First-principles data

According to DFT-r2SCAN, orthorhombic Mo2N (space group Pbcn, no. 60) has a shear modulus of 122 GPa, an E of 324 GPa, a transverse contraction ratio of 0.32, a ρ of 9.36 g/cm3, a bulk modulus B of 307 GPa and a universal elastic anisotropy index of 0.87. In the lab, Mo2N (fcc, Fm-3m) shows a Young's modulus of 401 GPa (film, nanoindentation) and a density of 9.46 g/cm³. In the lab, Mo2N (phase not stated) shows a bulk modulus of 301 GPa.

At the DFT-r2SCAN level, monoclinic Tb2RuGe2 (space group C2/m, no. 12) shows a shear modulus of 55.4 GPa, an E of 141 GPa, a transverse contraction ratio of 0.27, a ρ of 9.04 g/cm3, a bulk modulus B of 103 GPa and a universal elastic anisotropy index of 0.23.

According to r2SCAN+rVV10, BaSe3 (space group Pc) has a shear modulus of 6.6 GPa, an E of 18.5 GPa, a transverse contraction ratio of 0.39, a ρ of 4.92 g/cm3, a bulk modulus B of 27.8 GPa and a universal elastic anisotropy index of 3.4. As measured, BaSe3 (BaS3 type, P-421m) has a density of 5.52 g/cm³ (X-ray powder diffraction).

At the DFT-r2SCAN level, rhombohedral Sc4HfAl2 (space group R-3m, no. 166) shows a shear modulus of 37.6 GPa, an E of 96.0 GPa, a transverse contraction ratio of 0.28, a ρ of 4.56 g/cm3, a bulk modulus B of 70.8 GPa and a universal elastic anisotropy index of 1.7.

According to DFT-r2SCAN, orthorhombic Sc2ZrRh3 (space group Cmmm, no. 65) has a shear modulus of 29.5 GPa, an E of 83.3 GPa, a transverse contraction ratio of 0.41, a ρ of 7.98 g/cm3, a bulk modulus B of 153 GPa and a universal elastic anisotropy index of 3.6.

According to DFT-r2SCAN, tetragonal Ti4Ru5Ge (space group P4/mmm, no. 123) has a shear modulus of 115 GPa, an E of 297 GPa, a transverse contraction ratio of 0.29, a ρ of 8.99 g/cm3, a bulk modulus B of 234 GPa and a universal elastic anisotropy index of 0.40.

According to DFT-r2SCAN, monoclinic Cu2CdGeTe2S2 (space group C2, no. 5) has a shear modulus of 25.6 GPa, an E of 67.5 GPa, a transverse contraction ratio of 0.32, a ρ of 5.48 g/cm3, a bulk modulus B of 62.3 GPa and a universal elastic anisotropy index of 0.85.

According to DFT-r2SCAN, triclinic Sr4Sn4O11 (space group P1, no. 1) has a shear modulus of 61.8 GPa, an E of 154 GPa, a transverse contraction ratio of 0.24, a ρ of 6.18 g/cm3, a bulk modulus B of 95.7 GPa and a universal elastic anisotropy index of 0.45.

According to DFT-r2SCAN, orthorhombic BaSrPdAu (space group Amm2, no. 38) has a shear modulus of 17.9 GPa, an E of 46.4 GPa, a transverse contraction ratio of 0.30, a ρ of 7.24 g/cm3, a bulk modulus B of 37.7 GPa and a universal elastic anisotropy index of 0.30.

According to DFT-r2SCAN, Ca2Au6Si3 (space group P-62m) has a shear modulus of 28.2 GPa, an E of 76.8 GPa, a transverse contraction ratio of 0.36, a ρ of 10.3 g/cm3, a bulk modulus B of 92.5 GPa and a universal elastic anisotropy index of 0.50.

At the DFT-r2SCAN level, CrNiAl12 (space group Amm2) shows a shear modulus of 54.3 GPa, an E of 139 GPa, a transverse contraction ratio of 0.28, a ρ of 3.41 g/cm3, a bulk modulus B of 104 GPa and a universal elastic anisotropy index of 0.52.

According to r2SCAN+rVV10, Na2YbCdSb2 (space group Pmc21) has a shear modulus of 19.2 GPa, an E of 48.8 GPa, a transverse contraction ratio of 0.27, a ρ of 5.89 g/cm3, a bulk modulus B of 35.6 GPa and a universal elastic anisotropy index of 0.39.